CsClF6 [R-3m] by r2SCAN shifted to the HSE06 gap => n∞ 1.73, high-frequency dielectric constant ε∞ 2.99, real refractive index (589 nm) 1.79, zero-frequency electronic birefringence Δn(0) 0.002, birefringence Δn at 589 nm 0.002, Abbe number Vd 17
PaCaBr6 [C2/m] by r2SCAN+rVV10 shifted to the HSE06 gap => n∞ 1.79, high-frequency dielectric constant ε∞ 3.21, real refractive index (589 nm) 1.82, zero-frequency electronic birefringence Δn(0) 0.033, birefringence Δn at 589 nm 0.036, Abbe number Vd 36
ordered BaTe0.75Se0.25 [Pmmm] by r2SCAN+rVV10 shifted to the HSE06 gap => n∞ 2.30, high-frequency dielectric constant ε∞ 5.30, real refractive index (589 nm) 2.50, zero-frequency electronic birefringence Δn(0) 0.002, birefringence Δn at 589 nm 0.005, direct absorption edge (α = 1 μm⁻¹) 2.67 eV
VNaKSe3 [C2/c] by r2SCAN+rVV10 shifted to the HSE06 gap => n∞ 2.52, high-frequency dielectric constant ε∞ 6.37, real refractive index (589 nm) 2.94, zero-frequency electronic birefringence Δn(0) 0.373, birefringence Δn at 589 nm 0.572, direct absorption edge (α = 1 μm⁻¹) 1.43 eV
Sn2MgO5 [Cmcm] by r2SCAN shifted to the HSE06 gap => n∞ 1.82, high-frequency dielectric constant ε∞ 3.32, real refractive index (589 nm) 1.85, zero-frequency electronic birefringence Δn(0) 0.038, birefringence Δn at 589 nm 0.039, Abbe number Vd 34
AgRbSe4 [P2_12_12_1] by r2SCAN+rVV10 shifted to the HSE06 gap => n∞ 2.64, high-frequency dielectric constant ε∞ 6.99, real refractive index (589 nm) 3.37, zero-frequency electronic birefringence Δn(0) 0.367, birefringence Δn at 589 nm 0.862, direct absorption edge (α = 1 μm⁻¹) 1.98 eV
RbH3Se2O6 [P2_12_12_1] by r2SCAN shifted to the HSE06 gap => n∞ 1.69, high-frequency dielectric constant ε∞ 2.86, real refractive index (589 nm) 1.72, zero-frequency electronic birefringence Δn(0) 0.062, birefringence Δn at 589 nm 0.067, Abbe number Vd 42
Cs6H2ClF3 [C2/m] by r2SCAN+rVV10 shifted to the HSE06 gap => n∞ 1.60, high-frequency dielectric constant ε∞ 2.57, real refractive index (589 nm) 1.63, zero-frequency electronic birefringence Δn(0) 0.009, birefringence Δn at 589 nm 0.010, Abbe number Vd 34
Mn3CaCl8 [R-3m] by r2SCAN+U+rVV10 shifted to the HSE06 gap => n∞ 1.78, high-frequency dielectric constant ε∞ 3.17, real refractive index (589 nm) 1.81, zero-frequency electronic birefringence Δn(0) 0.044, birefringence Δn at 589 nm 0.047, Abbe number Vd 42
Ba2SiO2S2 [P2_1/m] by r2SCAN shifted to the HSE06 gap => n∞ 1.97, high-frequency dielectric constant ε∞ 3.90, real refractive index (589 nm) 2.02, zero-frequency electronic birefringence Δn(0) 0.073, birefringence Δn at 589 nm 0.081, Abbe number Vd 30
Na2HgZrSe4 [P2/m] by r2SCAN+rVV10 shifted to the HSE06 gap => n∞ 2.94, high-frequency dielectric constant ε∞ 8.63, real refractive index (589 nm) 3.81, zero-frequency electronic birefringence Δn(0) 0.521, birefringence Δn at 589 nm 1.509, direct absorption edge (α = 1 μm⁻¹) 1.12 eV
Na3Fr2Cl5 [Immm] by r2SCAN+rVV10 shifted to the HSE06 gap => n∞ 1.59, high-frequency dielectric constant ε∞ 2.54, real refractive index (589 nm) 1.61, zero-frequency electronic birefringence Δn(0) 0.008, birefringence Δn at 589 nm 0.010, Abbe number Vd 48
ScRbTe2 [P6_3/mmc] by r2SCAN shifted to the HSE06 gap + SOC => n∞ 2.61, high-frequency dielectric constant ε∞ 6.83, real refractive index (589 nm) 3.21, zero-frequency electronic birefringence Δn(0) 0.231, birefringence Δn at 589 nm 0.646, direct absorption edge (α = 1 μm⁻¹) 2.00 eV
In2NpCl3F3 [Amm2] by r2SCAN shifted to the HSE06 gap => n∞ 2.20, high-frequency dielectric constant ε∞ 4.82, real refractive index (589 nm) 2.12, zero-frequency electronic birefringence Δn(0) 0.166, birefringence Δn at 589 nm 0.401, direct absorption edge (α = 1 μm⁻¹) 1.20 eV
BiSrO2Br [Cmcm] by r2SCAN shifted to the HSE06 gap => n∞ 2.03, high-frequency dielectric constant ε∞ 4.13, real refractive index (589 nm) 2.09, zero-frequency electronic birefringence Δn(0) 0.107, birefringence Δn at 589 nm 0.117, Abbe number Vd 26
pyrochlore neodymium ruthenate by r2SCAN shifted to the HSE06 gap (remark: 4f levels left out) => n∞ 2.63, high-frequency dielectric constant ε∞ 6.92, real refractive index (589 nm) 3.13, direct absorption edge (α = 1 μm⁻¹) 1.78 eV, calculated optical absorption onset relative to Eg 0.22 eV, direct absorption edge (α = 10 μm⁻¹) 2.01 eV
C10H18CuN2O8 [P2_1/c] by r2SCAN+rVV10 shifted to the HSE06 gap => n∞ 1.66, high-frequency dielectric constant ε∞ 2.75, real refractive index (589 nm) 1.69, zero-frequency electronic birefringence Δn(0) 0.216, birefringence Δn at 589 nm 0.260, Abbe number Vd 24
Cs4LiPu3O12 [Fmm2] by r2SCAN shifted to the HSE06 gap => n∞ 2.14, high-frequency dielectric constant ε∞ 4.56, real refractive index (589 nm) 2.34, zero-frequency electronic birefringence Δn(0) 0.046, birefringence Δn at 589 nm 0.078, direct absorption edge (α = 1 μm⁻¹) 2.34 eV
C22H12N4 [P-1] by r2SCAN+rVV10 shifted to the HSE06 gap => n∞ 2.24, high-frequency dielectric constant ε∞ 5.00, zero-frequency electronic birefringence Δn(0) 1.339, birefringence Δn at 589 nm 6.047, direct absorption edge (α = 1 μm⁻¹) 1.17 eV, calculated optical absorption onset relative to Eg 0.08 eV
Er(SeO3)F [P21/c] by r2SCAN shifted to the HSE06 gap => n∞ 1.85, high-frequency dielectric constant ε∞ 3.42, real refractive index (589 nm) 1.88, zero-frequency electronic birefringence Δn(0) 0.154, birefringence Δn at 589 nm 0.163, Abbe number Vd 45
MoKOCl4 [P2_1/c] by r2SCAN+U+rVV10 shifted to the HSE06 gap => n∞ 1.93, high-frequency dielectric constant ε∞ 3.74, real refractive index (589 nm) 2.01, zero-frequency electronic birefringence Δn(0) 0.049, birefringence Δn at 589 nm 0.077, Abbe number Vd 15
C7H15N3O5 [P2_1] by r2SCAN+rVV10 shifted to the HSE06 gap => n∞ 1.60, high-frequency dielectric constant ε∞ 2.58, real refractive index (589 nm) 1.62, zero-frequency electronic birefringence Δn(0) 0.051, birefringence Δn at 589 nm 0.054, Abbe number Vd 57
AuBaTeF [P4/nmm] by r2SCAN+rVV10 shifted to the HSE06 gap => n∞ 2.73, high-frequency dielectric constant ε∞ 7.47, real refractive index (589 nm) 3.12, zero-frequency electronic birefringence Δn(0) 0.221, birefringence Δn at 589 nm 0.428, direct absorption edge (α = 1 μm⁻¹) 1.90 eV
C5H6S4 [C2/c] by r2SCAN+rVV10 shifted to the HSE06 gap => n∞ 2.11, high-frequency dielectric constant ε∞ 4.44, real refractive index (589 nm) 2.29, zero-frequency electronic birefringence Δn(0) 0.389, birefringence Δn at 589 nm 0.521, Abbe number Vd 5.7
Rb2IClF6 [P1] by r2SCAN shifted to the HSE06 gap + SOC => n∞ 1.61, high-frequency dielectric constant ε∞ 2.60, real refractive index (589 nm) 1.65, zero-frequency electronic birefringence Δn(0) 0.074, birefringence Δn at 589 nm 0.099, Abbe number Vd 25
LiInWF6 [C2/c] by r2SCAN+U shifted to the HSE06 gap => n∞ 1.69, high-frequency dielectric constant ε∞ 2.85, real refractive index (589 nm) 1.78, zero-frequency electronic birefringence Δn(0) 0.042, birefringence Δn at 589 nm 0.123, direct absorption edge (α = 1 μm⁻¹) 2.17 eV
Co3GdO6 [C2/m] by r2SCAN+U shifted to the HSE06 gap => n∞ 2.23, high-frequency dielectric constant ε∞ 4.97, real refractive index (589 nm) 2.31, zero-frequency electronic birefringence Δn(0) 0.101, birefringence Δn at 589 nm 0.119, Abbe number Vd 20
KLiSO4 [P63] by r2SCAN shifted to the HSE06 gap => n∞ 1.51, high-frequency dielectric constant ε∞ 2.27, real refractive index (589 nm) 1.51, zero-frequency electronic birefringence Δn(0) 0.000, birefringence Δn at 589 nm 0.000, Abbe number Vd 88; vs expt.: refractive index 1.4717 (at 589 nm, along c, 298 K), size of the birefringence 0.0006 (II, at 546.1 nm)
SnSeS [Pmn2_1] by r2SCAN+rVV10 shifted to the HSE06 gap => n∞ 2.84, high-frequency dielectric constant ε∞ 8.06, real refractive index (589 nm) 3.22, zero-frequency electronic birefringence Δn(0) 0.092, birefringence Δn at 589 nm 0.041, direct absorption edge (α = 1 μm⁻¹) 1.98 eV
Al2SiO5 [Pm] by r2SCAN shifted to the HSE06 gap => n∞ 1.61, high-frequency dielectric constant ε∞ 2.58, real refractive index (589 nm) 1.62, zero-frequency electronic birefringence Δn(0) 0.004, birefringence Δn at 589 nm 0.004, Abbe number Vd 83; vs expt.: Al2SiO5 (sillimanite, Pnma): refractive index 1.67 (mean over the principal directions), size of the birefringence 0.02 (single crystal, at 589 nm)
C13H13N [P2_1] by r2SCAN+rVV10 shifted to the HSE06 gap => n∞ 1.84, high-frequency dielectric constant ε∞ 3.40, real refractive index (589 nm) 1.91, zero-frequency electronic birefringence Δn(0) 0.462, birefringence Δn at 589 nm 0.547, Abbe number Vd 16
Na5H7S4O18 [P-1] by r2SCAN shifted to the HSE06 gap => n∞ 1.52, high-frequency dielectric constant ε∞ 2.30, real refractive index (589 nm) 1.53, zero-frequency electronic birefringence Δn(0) 0.032, birefringence Δn at 589 nm 0.032, Abbe number Vd 86